Simulation summary

crystal	case	method	remark	mean F-W ICOHP for added F bonded to 1 W [eV]	mean fluorine–tungsten bond order (ICOBI) for added fluorine bound to 1 W
m-WO3(001), initially bare, θ(HF) = 1.8 nm⁻²	cell area 1.08 nm²	r2SCAN+rVV10	from a provisional projection	-6.33	0.72